Simulation summary

wurtzite GaN (P6<sub>3</sub>mc), Rh interstitial, Q = +2, S = 1/2, point group ~Cs
functional: PBEsol on HSE06 geometries
total spin population on the Ga atoms: 0.07 electrons
total spin population on the N atoms: 0.35 electrons
total spin population on the Rh atoms: 0.58 electrons

cubic MgO (Fm-3m), H-Ga pair (H<sub>i</sub>–Ga<sub>Mg</sub>), -1 charge state, S = 1/2, near-C3v symmetry
functional: HSE06
remark: this charge is never the stable one
total spin population on the Ga atoms: 0.41 electrons
total spin population on the H atoms: 0.10 electrons
total spin population on the Mg atoms: 0.07 electrons
total spin population on the O atoms: 0.43 electrons

alpha-quartz SiO<sub>2</sub> (P3<sub>2</sub>21), Li-Ga pair (Li<sub>i</sub>–Ga<sub>Si</sub>), charge state -1, total spin 1/2, approximate point group C1
functional: r2SCAN on HSE06 geometries
remark: this charge is never the stable one
total spin population on the Ga atoms: 0.46 electrons
total spin population on the Li atoms: 0.01 electrons
total spin population on the O atoms: 0.49 electrons
total spin population on the Si atoms: 0.04 electrons

monoclinic ZrO<sub>2</sub>, Zr-site Ga, spin-1 center in the +1 charge state, symmetry close to C1
functional: PBEsol on HSE06 geometries
remark: a lower, rearranged state exists
total spin population on the Ga atoms: -0.01 electrons
total spin population on the O atoms: 2.07 electrons
total spin population on the Zr atoms: -0.06 electrons

zinc blende GaP (F-43m), O-N pair (O<sub>P</sub>–N<sub>P</sub>), Q = 0, S = 1/2, point group ~Cs
functional: HSE06
total spin population on the Ga atoms: 0.59 electrons
total spin population on the N atoms: 0.08 electrons
total spin population on the O atoms: 0.07 electrons
total spin population on the P atoms: 0.26 electrons

diamond cubic Si, Se-Ga pair (Se<sub>Si</sub>–Ga<sub>Si</sub>), 0 charge state, S = 1/2, near-C3v symmetry
functional: DD-PBE0 on HSE06 geometries
remark: probably depends on the cell's size
total spin population on the Ga atoms: 0.03 electrons
total spin population on the Se atoms: 0.04 electrons
total spin population on the Si atoms: 0.94 electrons

monoclinic InGaZnO<sub>4</sub> (P2/m), Ga-site Mn, Ga/Zn order: rows, defect charge: -1, electron spin S: 5/2, approx. point group: Cs
functional: r2SCAN on HSE06 geometries
total spin population on the Ga atoms: 0.02 electrons
total spin population on the In atoms: 0.01 electrons
total spin population on the Mn atoms: 4.57 electrons
total spin population on the O atoms: 0.37 electrons
total spin population on the Zn atoms: 0.03 electrons

beta-Ga<sub>2</sub>O<sub>3</sub>, Ga-site Pd, S = 1/2 center of charge 0 and roughly C1 symmetry, on the Ga site coordinated by 6 O at 2.00 Å on average
functional: PBEsol on HSE06 geometries
total spin population on the Ga atoms: 0.02 electrons
total spin population on the O atoms: 0.42 electrons
total spin population on the Pd atoms: 0.56 electrons

rutile SnO2 (P42/mnm), Ga on Sn's site next to Nb on Sn's site, charge +1, spin 1/2, about Cs symmetry
functional: PBEsol on HSE06 geometries
total spin population on the Ga atoms: -0.01 electrons
total spin population on the Nb atoms: 0.00 electrons
total spin population on the O atoms: 1.03 electrons
total spin population on the Sn atoms: -0.03 electrons